| Formula | Space group | System | Theory | Remark | Work function [eV] |
|---|---|---|---|---|---|
| GeSbTe3 | P21/m | sheet, 1 layer | LDA | - | 5.1 |
| AgCu<sub>9</sub> | Pmmm | (110) surface, 8.3 Å film | PBEsol | - | 4.8 |
| F<sub>6</sub>K<sub>2</sub>NaZn | Fm-3m | (110) surface, 8.8 Å film | LDA | - | 7.9 |
| AsLa<sub>4</sub>Te<sub>3</sub> | R-3m | (10-10) surface, 3.8 Å film | SG4 | - | 2.9 |
| Cu<sub>2</sub>PdPt | - | thin film exposing the (110) face, about 8 Å thick, with Mg for the outermost Cu | LDA | - | 4.1 |
| Ga<sub>3</sub>NiSi<sub>2</sub>Y<sub>3</sub> | P-62m | (10-10) surface, 11.8 Å film | LDA | - | 3.3 |
| D022 MoNi<sub>3</sub> | I4/mmm | (100) surface, 7.1 Å film | PBEsol | - | 4.9 |
| Au<sub>5</sub>In<sub>2</sub> | C2/c | (110) surface, 9.6 Å film | HSE06 | doubtful: the cells may differ in a second way, such as a distortion that only some of them made, so their differences needn't come from the stated change | 4.6 |
| CsCl-type BeCu | - | (110) surface, 9.4 Å film | TM | - | 5.2 |
| SrMgIrO6 | P312 | (11-20) surface, 5.2 Å film | r2SCAN | - | 6.0 |
| CoNi<sub>2</sub>Ru | P-6m2 | (11-20) surface, 7.6 Å film | PBEsol | - | 4.6 |
| IrTe5 | - | (010) film, about 8 Å thick, with Se for the outermost Te | HSE06 | - | 5.3 |
| CPZr<sub>3</sub> | Cmcm | (100) surface, 3.4 Å film | BLYP | - | 2.0 |
| GeMnRhTi | - | thin film exposing the (110) face, about 13 Å thick, with Si for the outermost Ge | r2SCAN | doubtful | 4.5 |
| Ga<sub>2</sub>NiSc | Cmcm | (010) surface, 18.9 Å film | vdW-DF3-opt1 | - | 3.6 |
| Sc4Au2CuGa | R-3m | (11-20) surface, 4.7 Å film | r2SCAN | - | 3.8 |